First-principles data

Calculations on a Ni_Ge× center in Ni₅Ge₂ (No. 66) (28-atom simulation cell, Ni-rich chemical potentials) with HSE (remark: doubtful: it includes the strain energy of another functional's geometry) yield an E_f of 1.42 eV.
Calculations on a neutral B vacancy (site 1 of 2) in Cd5B3O9Cl (Cm) (36-atom cell, from the pure elements) with GGA-PBEsol yield an E_f of 9.60 eV.